Calculated properties

formula	space group	case	experiment	functional	remark	result
TaSe2	-	sheet, +2% uniaxial strain in its plane, at right angles to a shortest lattice vector	-	DFT (r2SCAN)	-	near-Fermi-level density of states (DOS, window half-width ≈ 0.2 eV) 0.762 states/eV per atom
VWO5	I4mm	at 5 GPa	-	DFT (PBEsol)	-	near-Fermi-level density of states (DOS, window half-width ≈ 0.2 eV) 0.296 states/eV per atom
TiRhAl2	I4/mmm	on the lattice of TiCoAl2	-	DFT (LDA)	-	near-Fermi-level density of states (DOS, window half-width ≈ 0.2 eV) 0.912 states/eV per atom; mean magnitude of the group velocity on the Fermi surface 2.170 10⁵ m/s; spin polarization near EF 58.78 %; highest spin moment of any atom 0.930 μ_B
Si5C4Ge	R3m, No. 160	-	-	DFT (r2SCAN)	doubtful	near-Fermi-level density of states (DOS, window half-width ≈ 0.2 eV) 0.089 states/eV per atom
WVS4	P-6m2	-3% biaxial strain in the (0001) plane	-	DFT (PBE)	-	near-Fermi-level density of states (DOS, window half-width ≈ 0.2 eV) 0.335 states/eV per atom; spin polarization near EF -18.35 %; highest spin moment of any atom 0.706 μ_B
Ba2CuS3	P-6, No. 174	at the lattice parameters of Ba2CuSe3	-	PW91	-	near-Fermi-level density of states (DOS, window half-width ≈ 0.2 eV) 0.750 states/eV per atom; spin polarization near EF -46.28 %; highest spin moment of any atom 0.308 μ_B
CuGaO2	R3m, No. 160	-	-	LDA+U	-	near-Fermi-level density of states (DOS, window half-width ≈ 0.2 eV) 0.310 states/eV per atom; mean magnitude of the group velocity on the Fermi surface 1.828 10⁵ m/s
Pt2Ge	P63/mmc	-	-	r2SCAN+rVV10	-	near-Fermi-level density of states (DOS, window half-width ≈ 0.2 eV) 0.478 states/eV per atom
WZrS3Se	P3m1	at 2 GPa	-	DFT (PBEsol)	-	near-Fermi-level density of states (DOS, window half-width ≈ 0.2 eV) 0.285 states/eV per atom
GePbCSn	Pmm2, No. 25	external pressure of 4.5 GPa	-	MS2	-	near-Fermi-level density of states (DOS, window half-width ≈ 0.2 eV) 0.229 states/eV per atom
L12 TiPd3	Pm-3m, No. 221	at the lattice parameters of TiZn3	-	WC	doubtful	near-Fermi-level density of states (DOS, window half-width ≈ 0.2 eV) 0.325 states/eV per atom
CuBiH4	Cmmm	-	-	rVV10+U	-	near-Fermi-level density of states (DOS, window half-width ≈ 0.2 eV) 0.203 states/eV per atom
TaMoS2Se2	-	2D sheet	-	DFT (PBE)	-	near-Fermi-level density of states (DOS, window half-width ≈ 0.2 eV) 0.408 states/eV per atom
WVC2	Pmm2, No. 25	(100)-plane biaxial strain: -0.75%	-	DFT (PBE)	-	near-Fermi-level density of states (DOS, window half-width ≈ 0.2 eV) 0.735 states/eV per atom; mean magnitude of the group velocity on the Fermi surface 2.994 10⁵ m/s; elastic strain energy 2.467 meV per atom; average in-plane stress (σxx + σyy)/2 (tensile > 0) -5.217 GPa
MnFeCoNi5	Pmmm, No. 47	-	-	DFT (PBE)	-	near-Fermi-level density of states (DOS, window half-width ≈ 0.2 eV) 0.740 states/eV per atom; spin polarization near EF -24.18 %; highest spin moment of any atom 2.999 μ_B
Ni3Cd3Te4	Pm, No. 6	(010)-plane biaxial strain: -2.4%	-	DFT (PBE)	-	near-Fermi-level density of states (DOS, window half-width ≈ 0.2 eV) 0.487 states/eV per atom
NbWS2Se2	Cm, No. 8	-	-	DFT (LDA)	-	near-Fermi-level density of states (DOS, window half-width ≈ 0.2 eV) 0.504 states/eV per atom
InAlPSb	Pmm2, No. 25	-	-	DFT (PBE)	-	near-Fermi-level density of states (DOS, window half-width ≈ 0.2 eV) 0.366 states/eV per atom; mean magnitude of the group velocity on the Fermi surface 9.425 10⁵ m/s
W2Ru3	Fmmm, No. 69	at the lattice parameters of W2Mo3	-	DFT (r2SCAN)	-	near-Fermi-level density of states (DOS, window half-width ≈ 0.2 eV) 1.433 states/eV per atom
hexagonal FeGe	P6/mmm	-	ordered moment = 1.7 μB (hexagonal, for Fe, neutron diffraction)	RPBE	-	near-Fermi-level density of states (DOS, window half-width ≈ 0.2 eV) 0.721 states/eV per atom; spin polarization near EF -52.03 %; highest spin moment of any atom 1.378 μ_B
NiSi	Pmmn, No. 59	+1% axial strain in the [010] direction	-	DFT (PBEsol)	-	near-Fermi-level density of states (DOS, window half-width ≈ 0.2 eV) 0.275 states/eV per atom; mean magnitude of the group velocity on the Fermi surface 5.866 10⁵ m/s
AgCu2Al2	R3m, No. 160	-	-	AM05	-	near-Fermi-level density of states (DOS, window half-width ≈ 0.2 eV) 0.297 states/eV per atom
MnRhB2P2	Pm, No. 6	-	-	DFT (r2SCAN)	-	near-Fermi-level density of states (DOS, window half-width ≈ 0.2 eV) 0.210 states/eV per atom; spin polarization near EF 9.70 %; highest spin moment of any atom 1.943 μ_B
Zn2Ge	Fd-3m, No. 227	at the lattice parameters of Au2Ge	-	DFT (PBEsol)	doubtful	near-Fermi-level density of states (DOS, window half-width ≈ 0.2 eV) 0.362 states/eV per atom
PdAgCoIn	P3m1, No. 156	-	-	optB86b-vdW	-	near-Fermi-level density of states (DOS, window half-width ≈ 0.2 eV) 0.864 states/eV per atom; mean magnitude of the group velocity on the Fermi surface 2.948 10⁵ m/s; spin polarization near EF -50.60 %; highest spin moment of any atom 1.373 μ_B
4H-Au	-	-	-	RPBE	doubtful: the k-mesh, or the interpolation on it, may be too coarse	near-Fermi-level density of states (DOS, window half-width ≈ 0.2 eV) 0.294 states/eV per atom
NaWO3	Pm-3m, No. 221	-	-	DFT (PBEsol)	doubtful	near-Fermi-level density of states (DOS, window half-width ≈ 0.2 eV) 0.196 states/eV per atom
Ti2TaNbRu4	P4/mmm, No. 123	+2% axial strain in the [110] direction	-	WC	doubtful	near-Fermi-level density of states (DOS, window half-width ≈ 0.2 eV) 0.865 states/eV per atom
PbSi4C2Ge3	R3m, No. 160	(0001)-plane biaxial strain: +1.2%	-	DFT (LDA)	-	near-Fermi-level density of states (DOS, window half-width ≈ 0.2 eV) 0.218 states/eV per atom
TiSnS4	P-4m2, No. 115	at the lattice parameters of HfSnS4	-	DFT (PBEsol)	doubtful	near-Fermi-level density of states (DOS, window half-width ≈ 0.2 eV) 0.119 states/eV per atom
MoNbS4	P-6m2, No. 187	(0001)-plane biaxial strain: +2.4%	-	RPBE	-	near-Fermi-level density of states (DOS, window half-width ≈ 0.2 eV) 0.461 states/eV per atom
CoNiGeSi	Pmc2_1, No. 26	(100)-plane biaxial strain: -2.25%	-	DFT (PBEsol)	-	near-Fermi-level density of states (DOS, window half-width ≈ 0.2 eV) 0.294 states/eV per atom